Calculated properties

Task: estimate the r2SCAN result for Zr2WAl3 (R-3m).
Answer: shear modulus 95.2 GPa, Young's modulus 235 GPa, Poisson ratio 0.23, density 6.92 g/cm³, hydrostatic bulk modulus 146 GPa and universal anisotropy index 0.10

Task: estimate the r2SCAN+rVV10 result for CaNi (#194).
Answer: shear modulus 16.3 GPa, Young's modulus 42.3 GPa, Poisson ratio 0.30, density 3.37 g/cm³, hydrostatic bulk modulus 33.1 GPa and universal anisotropy index 2.8